DFT-r2SCAN gives tetragonal Zn6TiMg in P4/mmm, #123 a lattice constant a of 3.992 Å and a lattice constant c of 7.595 Å.
DFT-PBEsol predicts that hexagonal Cr3HfGe2 in P63/mmc, #194 (remark: doubtful) has a lattice constant a of 3.993 Å and a lattice constant c of 12.54 Å.
DFT-r2SCAN predicts that a 2D sheet of Ga3TeSeS has a lattice constant a of 3.831 Å, a lattice constant b of 19.79 Å and a height between the outermost atoms of 4.931 Å.
DFT-r2SCAN gives ScPtPd6 in P4/mmm a lattice constant a of 5.534 Å and a lattice constant c of 4.029 Å.
DFT-HSE06 gives a palladium-for-nickel substitution in wolframite-type nickel tungstate (12.5% Pd doping) (remark: not the ground state) a lattice constant a of 4.639 Å, a lattice constant b of 5.701 Å, a lattice constant c of 4.919 Å, a mean distance from the doped site to its 6 nearest neighbours of 2.168 Å and a change in volume per atom of 1.335 %.
DFT-r2SCAN gives a lead-for-tin substitution (11-fold site) in hexagonal SnPd2 in P-62m, #189 (11.1% Pb doping) a lattice constant a of 7.358 Å, a lattice constant c of 3.304 Å, a mean distance from the doped site to its 11 nearest neighbours of 2.919 Å and a change in volume per atom of 1.344 %.
DFT-r2SCAN gives a sodium-for-hafnium substitution in tetragonal HfCo2Si2 in I4/mmm, #139 (substituted fraction x = 1/5) a lattice constant a of 3.723 Å, a lattice constant c of 9.542 Å, a mean distance from the doped site to its 16 nearest neighbours of 2.962 Å and a change in volume per atom of 1.188 %.
DFT-r2SCAN predicts that a platinum-for-silver substitution in rhombohedral Ag2AuCa4 in R-3m, #166 (substituted fraction x = 1/8) has a lattice constant a of 5.143 Å, a lattice constant c of 25.15 Å, a mean distance from the doped site to its 8 nearest neighbours of 3.032 Å and a change in volume per atom of -1.500 %.